First-principles data

DFT-PBEsol gives AsCsFe2Si in I4mm, tetragonal (NM calculation) (remark: doubtful) a density of electronic states g(E) within roughly 0.4 eV on either side of the Fermi level of 1.049 states/eV per atom and a total energy with respect to the ferromagnetically initialised solution of 78.26 meV per Fe atom.

DFT-PBE gives Cd2AsCl in P3m1 a unit cell dimension a of 4.492 Å, a c-axis length of 7.044 Å, a density ρ of 4.522 g/cm³, a mean NN distance of 2.643 Å, a shortest As–neighbor distance in the first coordination shell of 2.568 Å and a distance from arsenic to the furthest atom in its first coordination sphere of 2.604 Å.

DFT-PBEsol gives InO3Sc in R32, rhombohedral an average volume per atom of 12.2 Å³/atom.

DFT-r2SCAN gives Co2Mn3NiSi6 in Cmmm, orthorhombic a magnetic moment of 0.45 Bohr magnetons per atom.